DFT results

FePd8 (space group I4/mmm, tetragonal), (301) facet; r²SCAN; surface energy γ: 1.57 J m-2
Mg2PtGa (space group P63/mmc), (10-10) surface; r²SCAN; surface energy γ: 1.22 J m-2
AgZn2InS4 (space group I-4, tetragonal), (105) facet; r²SCAN; surface energy γ: 0.60 J m-2
Sr3Zn2As4 (space group C2/m, monoclinic), (11-2) facet; r²SCAN; surface energy γ: 0.60 J m-2
V5C2 (space group P-1), (10-1) surface; r²SCAN; surface energy γ: 3.18 J m-2
Y2SiP (space group Cmcm, orthorhombic), (010) facet; r²SCAN; surface energy γ: 1.00 J m-2
Tl2Se5 (space group C2/m, monoclinic), (110) facet; r²SCAN; surface energy γ: 0.14 J m-2
Sc6Ni2N (space group P2_1/c, monoclinic), (10-4) facet, treated as non-magnetic; r²SCAN; surface energy γ: 1.44 J m-2